Simulation summary

With DFT-r2SCAN, we obtain for C-for-Si substitution at the (114)[1-10] symmetric tilt grain boundary in WSi2 with the C11b structure (Si substitutional site, 0.4 Å off the boundary plane, 1 solute/0.82 nm²) (remark: not checked against measurements; the solute relaxes over 1 Å off that site) a segregation energy relative to a substitutional site in bulk WSi2 (negative = favorable segregation) of -2.47 eV.